Sr6Sc2Al4O15 (C2) was studied in r2SCAN, where its effective electron mass at 7° to the ab-plane normal equals 0.54 m₀, its me*[010] equals 0.56 m₀ and its me* (7° from [100]) equals 0.59 m₀.

Within r2SCAN, Sc3ZrC2S2 (P3m1) is found to have a ρλ product along the least favorable axis of 187 ×10⁻¹⁶ Ω m².

TaRu2Au (P4/mmm) was studied in r2SCAN, where its 450 nm reflectance equals 63 %, its 550 nm reflectance equals 62 %, its 633 nm reflectance equals 60 % and its 650 nm reflectance equals 60 %.

C14 zirconium dialuminide was studied in r2SCAN, where its small-sphere absorption in water over the 400–700 nm range equals 11 μm²/μm³ and its small-sphere absorption in water over the 700–1350 nm range equals 4.0 μm²/μm³.

AuIr5S8 (F-43m) was studied in HSE06, where its calculated band gap in one spin channel equals 0.76 eV.

TaRhS4 (Pmn21) was studied in r2SCAN+rVV10, where its average QTAIM atomic volume of Rh equals 13.5 Å^3, its average QTAIM atomic volume of Ta equals 11.6 Å^3 and its average QTAIM atomic volume of S equals 22.7 Å^3.

Within r2SCAN+U, Ce2MnO4 (Fd-3m) is found to have an effective mass of electrons of 0.57 m₀.

Within r2SCAN+rVV10, Fe3Te2Se (Cmm2) is found to have a number of 3d electrons per iron atom in filled states of 6.6, a band center ε_3d − E_VBM of occupied Fe states of -3.25 eV, a number of 5s electrons per tellurium atom in filled states of 1.9, a band center ε_5s − E_VBM of occupied Te states of -11.86 eV, a number of 5p electrons per tellurium atom in filled states of 4.5 and a band center ε_5p − E_VBM of occupied Te states of -3.41 eV.

Within r2SCAN, La2CuPdO6 (P21/c) is found to have a magnetic moment per atom of 0.10 Bohr magnetons per atom.

TlLa2IO8 (C2/m) was studied in r2SCAN, where its NN I–O separation equals 1.87 Å, its NN Tl–O separation equals 1.98 Å and its NN La–O separation equals 2.38 Å.

Y3AgAl3Si2 (P-62m) was studied in r2SCAN, where its free-carrier plasma frequency equals 3.36 eV, its root-mean-square Fermi velocity equals 4.63 ×10⁵ m/s, its electrical resistivity times electron MFP equals 21.2 ×10⁻¹⁶ Ω m², its minimum plasma energy ħω_p equals 2.54 eV, its plasma frequency along the direction where it is highest equals 3.70 eV and its ρλ product along the best axis equals 17.9 ×10⁻¹⁶ Ω m².

Within r2SCAN, Rb6PaO6 (R-3) is found to have a magnitude of the O quadrupole coupling constant of 2.19 MHz and a highest nuclear quadrupole resonance frequency of oxygen of 0.653 MHz.

KFeCl4 (potassium tetrachloroferrate(III)) (Pnna) was studied in r2SCAN+U+rVV10, where its Weiss constant θ equals -19 K.

tetragonal double perovskite Sr2CdWO6 (I4/m) was studied in r2SCAN, where its atomic volume equals 13.6 Å³ per atom.

Within GW (G0W0@r2SCAN), paradamite (Zn2(AsO4)(OH)) is found to have a calculated band gap Eg of 5.43 eV.

Within r2SCAN, Zr2As (Pnma) is found to have a D(EF) of 0.72 per eV per atom.